formula; symmetry; functional; EFG V_zz (Hg) [×10²¹ V/m²]; EFG asymmetry parameter η at the Hg site; magnitude of the Hg quadrupole coupling constant [MHz]; position of the highest-frequency peak in the mercury NQR spectrum [MHz]
HgBeSe2; P-4m2; DFT-r2SCAN; -15.7; 0.00; 147; 73.3